CrHgF₆ [R-3, rhombohedral], neutral Ar at an interstitial site (Arᵢ), 32-atom cell / r²SCAN / cell spin magnetic moment 8 Bohr magnetons / maximum atom-resolved spin moment 1.702 Bohr magnetons
cubic rubidium manganese trichloride, neutral Cl vacancy defect (Vac_Cl), 40-atom cell / PBEsol (remark: doubtful: the run may have ended in a false, metastable or unconverged electronic or spin state) / cell spin magnetic moment 0.000 Bohr magnetons
SrSnO3 [Imma], Mo substituting for Sn, 1 in 8 / rMS-RPBEl / cell spin magnetic moment 2 Bohr magnetons
GaMnGe [P4/nmm, tetragonal], Sb substituting for Ge (Sb_Ge), 1 in 8 / LDA (remark: doubtful) / cell spin magnetic moment 21.26 Bohr magnetons
cubic barium stannate [Pm-3m, cubic], Co substituting for Sn (Co_Sn), 1 in 8 / WC / cell spin magnetic moment 5 Bohr magnetons / maximum atom-resolved spin moment 3.008 Bohr magnetons
2H-molybdenum disulphide [P6₃/mmc, hexagonal], Gd substituting for Mo (Gd_Mo), 1 in 8 / LDA+U+SOC (remark: doubtful) / cell spin magnetic moment 8.99 Bohr magnetons / maximum atom-resolved spin moment 6.929 Bohr magnetons / largest single-atom μ_orb (magnitude) 0.056 Bohr magnetons
Ta₂SrBa₃O₉ [P-3m1, trigonal], C substituting for O (C_O) (6-fold site), 11.1% C / r2SCAN+SOC / cell spin magnetic moment 1.999 Bohr magnetons / largest single-atom μ_orb (magnitude) 0.010 Bohr magnetons
Ca2LaRuO6 [R-3], Fe substituting for Ru, 1 in 4 / PBEsol (remark: doubtful: the moment doesn't fit the electron count, so bands are partly filled on this k-mesh) / cell spin magnetic moment 11.85 Bohr magnetons / maximum atom-resolved spin moment 2.369 Bohr magnetons
chromium diarsenide [Pnn2, orthorhombic], neutral Cu at an interstitial site (Cuᵢ), 36-atom cell / SCAN+rVV10 (remark: doubtful) / cell spin magnetic moment 0.447 Bohr magnetons / maximum atom-resolved spin moment 2.624 Bohr magnetons
Rb2InBiBr6 [R3], Ba substituting for Rb (site 1 of 2), 1 in 6 / PBEsol+SOC (remark: doubtful) / cell spin magnetic moment 0.386 Bohr magnetons / maximum atom-resolved spin moment 0.130 Bohr magnetons / largest single-atom μ_orb (magnitude) 0.174 Bohr magnetons
stannite copper cadmium tin sulfide, Na substituting for Sn (Na_Sn), 1 in 4 / PBEsol (remark: doubtful) / cell spin magnetic moment 0.929 Bohr magnetons
RhKTe₂ [P-3m1, trigonal], Ru substituting for Rh (Ru_Rh), 1 in 9 / r²SCAN / cell spin magnetic moment 1 Bohr magnetons / maximum atom-resolved spin moment 0.492 Bohr magnetons